DFT results

compound  space group  system  functional  remark  result
Ti2ZnN  P63/mmc  (10-10) surface, 5.2 Å film  DFT (PBEsol)  -  specific surface energy 2.22 J/m2
TiAu4  I4/m  (100) surface, 9.7 Å film  DFT (PBEsol)  -  specific surface energy 1.89 J/m2
(110) double perovskite Ba$_{2}$CdTeO$_{6}$ surface  -  11.8 Å thick film  r²SCAN+D3(BJ)-ATM  -  specific surface energy 1.26 J/m2
Cu2InAlTe4  I-4  (100) surface, 15.2 Å film  r²SCAN+D4  -  specific surface energy 0.72 J/m2
(110) La$_{3}$Cu$_{2}$Zn surface  P4/mmm  7.7 Å thick film  DFT (PBEsol)  -  DOS near E$_{F}$ (about ±0.2 eV) 1.041 states/eV per atom
(100) Pb$_{2}$SnSSe$_{2}$ surface  Imm2  4.2 Å thick film  HSE06 hybrid DFT  -  calculated bandgap energy 1.99 eV
YRh3Sn2  P6mm  -  vdW-DF3-opt2  -  DOS near E$_{F}$ (about ±0.4 eV) 0.343 states/eV per atom
gallium oxide  P6$_{3}$/mmc  neutral interstitial Ar atom (Ar$_{\mathrm{i}}$), O-rich case, periodic cell with 40 atoms  DFT (PBEsol)  -  formation energy 8.24 eV
(11-20) BeZn$_{4}$S$_{5}$ surface  R3m  3.7 Å thick film  HSE06 hybrid DFT  -  average distance from each atom to its closest neighbor 2.181 Å; extent of the slab's atomic coordinates along the surface normal 2.273 Å; separation of the closest pair of atoms 2.001 Å
(001) Ti$_{2}$Pt$_{3}$ surface  Cmcm  9.2 Å thick film  MEAM (force field)  -  specific surface energy 2.32 J/m2
Ta$_{5}$W$_{3}$  R32  -  PET-OMAD-S (machine-learned potential)  -  G$_{Hill}$ 86.36 GPa; VRH-averaged elastic modulus E 229.4 GPa; highest phonon frequency at q = 0 for the cell used in the calculation 219.8 1/cm; mixing energy relative to W and Ta in the Pm-3n structure -10.93 meV/atom; Hill-averaged Poisson ratio 0.328; polycrystalline longitudinal sound velocity 4.378 km s⁻¹
(110) MgZrIrAl surface  F-43m  11.3 Å thick film  DFT (PBEsol)  -  workfunction 3.85 eV
(010) VNiGe surface  P2$_{1}$/m  10.1 Å thick film  HSE06 hybrid DFT  -  calculated bandgap energy 0.00 eV
Cu2CdGeS3Se  Cm  (010) surface, 11.7 Å film  r²SCAN+rVV10  -  specific surface energy 0.77 J/m2
Mg$_{2}$Sc$_{2}$Ir$_{4}$B  I4/mmm  Sn at the Mg position (Sn$_{\mathrm{Mg}}$), 1 out of 8  HSE06 hybrid DFT  -  substitution energy 0.59 eV
cubic tin telluride  -  Ir at the Sn position (Ir$_{\mathrm{Sn}}$), 1 out of 16  optPBE-vdW  doubtful  total spin moment per cell 1.002 μ_B; highest spin moment of any atom 0.285 μ_B
CaIr$_{2}$SiGe  P4/nmm  neutral Ir-on-Ge antisite defect (Ir$_{\mathrm{Ge}}$), 30-site supercell, all Δμ = 0 relative to the elemental phases  DFT (PBEsol)  -  formation energy 1.17 eV
ScCu$_{2}$AlGa$_{2}$  Cccm  -  DFT (PBEsol)  -  DOS near E$_{F}$ (about ±0.4 eV) 0.301 states/eV per atom; G$_{Hill}$ 67.12 GPa; VRH-averaged elastic modulus E 167.2 GPa; highest phonon frequency at q = 0 for the cell used in the calculation 429.4 1/cm; Hill-averaged Poisson ratio 0.245; polycrystalline longitudinal sound velocity 5.676 km s⁻¹
(001) Ag$_{4}$Cu surface  Cmcm  8.0 Å thick film  HSE06 hybrid DFT  -  calculated bandgap energy 0.00 eV
Ti6PtTe2  P-62m  (10-10) surface, 6.2 Å film  r²SCAN+SOC  doubtful: it includes the strain energy of another functional's geometry  specific surface energy 1.28 J/m2
AgIn$_{4}$Bi  Pm  Pb at the In position (Pb$_{\mathrm{In}}$) (site 3 of 4), 25% Pb doping  DFT (PBEsol)  -  a-axis length 6.703 Å; lattice parameter b 3.398 Å; c 6.848 Å; average nearest-neighbor distance at the 12-coordinate dopant site 3.480 Å; atomic volume change ΔΩ/Ω$_{0}$ 2.549 %
(110) Ta$_{8}$Co surface  I4/mmm  6.8 Å thick film  r²SCAN+rVV10  -  workfunction 4.99 eV
(010) Zr$_{2}$IrZn surface  P2$_{1}$/m  8.6 Å thick film  SG4  doubtful: it includes the strain energy of another functional's geometry  specific surface energy 2.01 J/m2
CaBi  P4/mmm  (110) surface, 10.5 Å film  DFT-LDA  -  calculated bandgap energy 0.00 eV